According to GGA-PBE, BeZrF6 (Fm-3m) has a total magnetic moment per atom of 0.00 Bohr magnetons per atom.
At the r²SCAN level, Ba3Mg4Ir4 (I-43m) shows a total magnetic moment per atom of 0.00 Bohr magnetons per atom.
At the r²SCAN level, orthorhombic GeLa3Na3Sn2 (Pmc2_1) shows a total magnetic moment per atom of 0.00 Bohr magnetons per atom.
At the r²SCAN level, hexagonal AlRh2Ti (P6_3/mmc) shows a total magnetic moment per atom of 0.00 Bohr magnetons per atom.
According to GGA-PBE, ThCr2Si2-type Ir2LuSi2 (I4/mmm) has a total magnetic moment per atom of 0.00 Bohr magnetons per atom.
According to GGA-PBE, LiYTe2 (Fm-3m) has a total magnetic moment per atom of 0.00 Bohr magnetons per atom.
At the r2SCAN+U+rVV10 level, MnGa2Cl8 (C2/m) shows a total magnetic moment per atom of 0.00 Bohr magnetons per atom.
According to HSEsol, Ag2PdCl6 (Fm-3m) has a total magnetic moment per atom of 0.00 Bohr magnetons per atom.
According to r²SCAN, hexagonal AsBe3V2 (P6_3/mmc) has a total magnetic moment per atom of 0.00 Bohr magnetons per atom.
At the r²SCAN level, fluorite cadmium fluoride (Fm-3m) shows a total magnetic moment per atom of 0.00 Bohr magnetons per atom.
According to HSEsol, rhombohedral GeTe (germanium telluride) (R-3m) has a total magnetic moment per atom of 0.00 Bohr magnetons per atom.
According to GGA-PBE, tetragonal AgBaMnSb2 (I-4m2) has a total magnetic moment per atom of 0.80 Bohr magnetons per atom.
At the r2SCAN+rVV10 level, witherite (barium carbonate) (Pnma) shows a total magnetic moment per atom of 0.00 Bohr magnetons per atom.
According to r²SCAN, hexagonal LaPt2Rh3 (P6/mmm) has a total magnetic moment per atom of 0.00 Bohr magnetons per atom.
At the GGA-PBE level, CeTaO4 (P2/c) shows a total magnetic moment per atom of 0.00 Bohr magnetons per atom.
According to r2SCAN+U, rhombohedral La2MgNiO6 (R-3) has a total magnetic moment per atom of 0.00 Bohr magnetons per atom.
At the r²SCAN level, monoclinic GaGe2O5 (C2) shows a total magnetic moment per atom of 0.00 Bohr magnetons per atom.
According to r²SCAN, FeCrS3 (Pnma) has a total magnetic moment per atom of 0.00 Bohr magnetons per atom.
According to r²SCAN, orthorhombic CdSeO3 (cadmium selenite) (Pnma) has a total magnetic moment per atom of 0.00 Bohr magnetons per atom.
According to r2SCAN+rVV10, orthorhombic SbSeBr (antimony selenobromide) (Pnma) has a total magnetic moment per atom of 0.00 Bohr magnetons per atom.
At the r²SCAN level, orthorhombic NaP2S6Sc (Fdd2) shows a total magnetic moment per atom of 0.00 Bohr magnetons per atom.
At the r2SCAN+rVV10 level, rhombohedral Co3(AsO4)2 (cobalt arsenate) (R-3m) shows a total magnetic moment per atom of 0.00 Bohr magnetons per atom.
According to r²SCAN, orthorhombic B4CrNi3 (Pmc2_1) has a total magnetic moment per atom of 0.12 Bohr magnetons per atom.
According to r²SCAN, monoclinic CaN3NbSr2 (P2_1/m) has a total magnetic moment per atom of 0.00 Bohr magnetons per atom.
At the r²SCAN level, hexagonal CuLaP (P6_3/mmc) shows a total magnetic moment per atom of 0.00 Bohr magnetons per atom.
At the LDA level, monoclinic O4SbY (P2/c) shows a total magnetic moment per atom of 0.00 Bohr magnetons per atom.
At the GGA-PBE level, tetragonal PtSiTa4 (P4/mcc) shows a total magnetic moment per atom of 0.00 Bohr magnetons per atom.
At the r2SCAN+U level, orthorhombic Co2O3Sr (Cmc2_1) shows a total magnetic moment per atom of 0.00 Bohr magnetons per atom.
At the HSEsol level, NaCuAl2Te4 (I-4) shows a total magnetic moment per atom of 0.00 Bohr magnetons per atom.
According to r²SCAN, KCo2Se2 (I4/mmm) has a total magnetic moment per atom of 0.24 Bohr magnetons per atom.
At the r²SCAN level, monoclinic BaCrH6Ru (Cc) shows a total magnetic moment per atom of 0.00 Bohr magnetons per atom.
According to r2SCAN+U, orthorhombic Na2W4O13 (sodium tetratungstate) (Fmm2) has a total magnetic moment per atom of 0.00 Bohr magnetons per atom.